- interstitial Ru solute atom in amorphous Si:H with c_H = 10 at.%, defect charge +2, energetically preferred site of each cell, arithmetic mean over cells: r²SCAN (remark: a learned potential made the glass; charge or spin leaves the guest in some cells) net spin moment 0 μB
- bare Ru(0001), reaction Hf(MeCp)2Me(OMe) → Hf(MeCp)2(OMe)* + Me* (Hf(MeCp)2Me(OMe) = methoxo(methyl)bis(methylcyclopentadienyl)hafnium) at a full inhibitor layer of 3-hexyne (bound by hexyne → C6H9* + ½ H2; 3.2 per nm²), less one molecule per cell,, 1.57 nm² cell, gas at 10 Pa: transition-state theory on optB88-vdW//r²SCAN+rVV10 (remark: not checked against measurements; an unconfirmed saddle; with estimated vibrations) log10 of the rate constant of the reaction from the adsorbed state in s⁻¹ (250 °C) -5.6
- La11Ni4In9 (space group Cmmm), r2SCAN structure, axes c < a < b: LAK ballistic conductance per area (across the (111) plane) 0.336 ×10¹⁵ S/m²
- am-InGaZnO4, O atom (bonded to 1 In, 1 Ga and 2 Zn; to 1 In, 1 Ga and 1 Zn without the defect; 3.07 Å from the defect) at interstitial H (charge -1; as H on metal; nearest metals Ga at 1.7 Å, Zn at 1.7 Å, Ga at 3.0 Å, In at 3.3 Å and Ga at 3.4 Å): LAK on r²SCAN geometries (remark: such values missed their lab check; a learned potential made the glass; the structure isn't a minimum in HSE06; usually not the lowest form at this charge) quadrupole coupling C_Q of ¹⁷O -3.02 MHz